{"formula": "[Zr(C9H6NO)(OH)(H2O)4]2+ cation in aqueous media", "case": "distorted pentagonal bipyramidal, singlet, ligand bound by 1 phenolic O and 1 ring N; ligand, in any protonation state: 8-hydroxyquinolinate", "xc": "ωB97M-V/SMD//B3LYP-D4 with no outer waters", "Wiberg bond index between Zr and the ligand's phenolic O": 0.68, "Zr–ligand Wiberg bond order (ring N donor)": 0.41, "Wiberg bond order of the Zr–hydroxide bond": 1.10, "WBI_min(Zr–OH2)": 0.32, "max. WBI(Zr–OH2)": 0.37}